First-principles data

Within PBEsol with a finer k-mesh on r²SCAN+rVV10 geometries, a polar Pca2_1 Hf0.5Zr0.5O2(001) slab between two VN(110) electrodes held at the same potential (8 cation planes thick, ordered alloy, rock-salt VN strained to fit the film, single domain, polarization counted from cubic fluorite) (remark: the same calculation in r2SCAN+rVV10 missed its lab check; the electrode is strained by up to 6.4%; an electrode reconstructed; an interface reacted; includes any change in the interface's bonding) is found to have an n-type SBH difference between polarization states (away from minus toward the electrode) of 0.28 eV. Within r²SCAN with semicore states, a Zn atom (bonded to 5 O at 1.94 to 2.33 Å) in amorphous InGaZnO4 (defect-free, quenched sample 1) (remark: such values missed their lab check; a learned potential made the glass) is found to have a ⁶⁷Zn C_Q of -18.8 MHz. Within ωB97X-D3(BJ), gaseous ZrI4⁻ (doublet, anion of: zirconium tetraiodide) is found to have a zero-point vibrational energy of 0.065 eV, a lowest harmonic wavenumber ν̃_min of 23 1/cm and a highest ν_harm of 246 1/cm. a C dangling bond (backed by three Si) with added OH near the interface of SiO2 on the polar faces of 4H-SiC (4H-SiC(000-1) C-face/SiO2, interface no. 2, 0.9 Å on the semiconductor side) was studied in HSE (remark: one site in one model), where its net spin polarization N↑ − N↓ in charge state 0 equals 0.00 μB. W on Ru's site at the top of the slip by 1/3[-12-10] on (10-10) in Ru (space group P63/mmc) was studied in PBEsol on r²SCAN geometries (remark: not checked against measurements; the reference site may not be converged), where its segregation energy at the site closest to the fault plane (negative = bound) equals -0.245 eV. Within optB88-vdW//rev-vdW-DF2, surface-bound SiCl2I2 on silicon-terminated NbSi2(10-12) (remark: the same calculation in rev-vdW-DF2 missed its lab check on binding energies) is found to have a Gibbs adsorption energy within the harmonic approximation at 200 °C and 10 Pa of 0.59 eV, a Gibbs adsorption energy within the harmonic approximation at 300 °C and 10 Pa of 0.85 eV and a Gibbs adsorption energy within the harmonic approximation at 400 °C and 10 Pa of 1.11 eV. A neutral P atom on Si's site in biaxially strained H-covered Si(001)-(2×1), ε = +1.5% (lateral cell area of 2.44 nm²) was studied in r²SCAN+rVV10 (remark: this method missed its lab check), where its E_seg, 9th → 1st (outermost) layer (negative if favorable) equals 0.03 eV, its E_seg, 9th → 2nd layer (negative if favorable) equals -0.10 eV, its E_seg, 9th → 3rd layer, between dimer rows (negative if favorable) equals 0.24 eV, its energy of the atom in the third layer under a dimer row relative to the ninth layer equals -0.25 eV, its energy change on moving the atom from the ninth to the fourth layer, between dimer rows equals 0.14 eV and its E(layer 4, under a dimer row) − E(layer 9) equals -0.17 eV. Within GGA-PBEsol, SrNi2Al9 (space group P6/mmm) (r2SCAN structure) is found to have a resistivity–mean free path product for transport along a, constant-λ approximation of 20.4 ×10⁻¹⁶ Ω m², a ρλ along the c axis at constant λ of 15.2 ×10⁻¹⁶ Ω m² and a ρλ (constant λ, from direction-averaged σ) of 18.3 ×10⁻¹⁶ Ω m². Within PBEsol + Boltzmann transport with a constant mean free path, yttrium palladium germanide (YPd2Ge) (space group #62) (structure relaxed with r2SCAN, axes chosen so that a > b > c) (remark: the same calculation in r2SCAN missed its lab check; so anisotropic that a polycrystal's value can lie far from the mean) is found to have an initial slope dρ_H/dB of the ordinary Hall resistivity for B ∥ a at 295 K (negative if electron-like) of -1.77 ×10⁻¹⁰ m³/C, an ordinary R_H at 295 K (H ∥ b, low-field limit, negative if electron-like) of 1.93 ×10⁻¹⁰ m³/C, an ordinary weak-field Hall coefficient at 295 K with the field along the c axis (negative for electron-like carriers) of -10.8 ×10⁻¹⁰ m³/C and a low-field ordinary Hall constant at 295 K, averaged over field directions (positive if hole-like) of -3.54 ×10⁻¹⁰ m³/C. an O vacancy near the interface of amorphous HfO2 on amorphous InGa3Zn2O8 (2.5 Å into the amorphous InGa3Zn2O8 from interface 1) was studied in r²SCAN (remark: one site in one model; a metastable level in HSE06; the glass itself may hold the carrier; the same calculation in HSE06 missed its lab check), where its Fermi level above the amorphous InGa3Zn2O8 VBM at which charge states +1 and 0 have equal formation energy equals 1.44 eV. Within RPBE//rev-vdW-DF2, the reaction Rh(acac)(CO)2* → Rh(acac)(CO)* + CO* on Rh(111) precovered with 5.1 O per nm² (1.57 nm² cell, acac: acetylacetonate) (remark: the reactant is unbound in this method, so this means little) is found to have a transition-state energy relative to the adsorbed reactant of 0.46 eV. Within r²SCAN ΔSCF, O-site F in B1 MgO (charge +1, atom: O with 6 Mg at 2.08 to 2.14 Å, 2.9 Å from the defect) (remark: such values missed their lab check) is found to have an O 1s core-level shift relative to the perfect crystal of 0.48 eV, an initial-state contribution to the O 1s core-level shift relative to the perfect crystal of 0.49 eV and a final-state contribution to the O 1s core-level shift relative to the perfect crystal of -0.01 eV.